Calculated properties

orthorhombic Au2Ti [Immm, #71] / r2SCAN / net moment: 0.00 μB/atom
rhombohedral Ni5Li3Ge2 [R-3m, #166] / r2SCAN / net moment: 0.15 μB/atom